First-principles data

We ran optPBE-vdW on Ta2V2CN (space group Pm, no. 6) and found that its formation enthalpy is -0.7 eV/atom.
When CaMgZn2In (space group I-4m2, no. 119) (lattice parameters set to CaMgZn2Al values) is calculated with HSE06 (remark: without LO-TO splitting), the ω_max(Γ) is 252 cm-1.
When TiNiCuAl (space group F-43m) is calculated with EAM (force field), the minimum optical phonon frequency ω_min at the Γ point (imaginary modes negative) is 161.8 cm-1.
We ran PET-MAD-S 1.6 (machine-learned potential) on TiTaAgC (space group R3m) and found that its atomic volume is 14 Å3/atom.
When AsP (space group P-3m1, no. 164) (at 6 GPa) is calculated with TM, the average DOS within approximately ±0.2 eV of the Fermi level is 0.164 states/eV per atom and the Fermi velocity averaged over the Fermi surface is 8.687 10⁵ m/s.
We ran RPA@r2SCAN on Ru3Rh (space group Pm-3m) and found that its formation enthalpy is 0.1 eV/atom.
When Pb4S2SeTe (space group R3m, no. 160) is calculated with MACE-MPA-0 (machine-learned potential), the elastic tensor component C44 is 31.47 GPa, the Hill-averaged Poisson ratio is 0.287, the v_L (polycrystal) is 3.103 km s⁻¹, the polycrystalline transverse sound velocity is 1.696 km s⁻¹ and the θ_D from the mean sound velocity is 181.3 K.
When SrCa2Cu (space group P4mm, no. 99) is calculated with PBEsol, the formation enthalpy is 0.0 eV/atom.
When Sn2Ge7Si (space group Cm) is calculated with r2SCAN+SOC, the average DOS within approximately ±0.4 eV of the Fermi level is 0.032 states/eV per atom.
We ran PET-OMAD-S (machine-learned potential) on Na4CaSb2 (space group R-3m, no. 166) (remark: without LO-TO splitting) and found that its ω_max(Γ) is 216 cm-1.
We ran r²SCAN on Pd3Se2 (space group R32) and found that its atomic volume is 19 Å3/atom.
We ran r²SCAN on Tl2Pb2S3 (space group C2/m, no. 12) and found that its computed bandgap is 0.7 eV.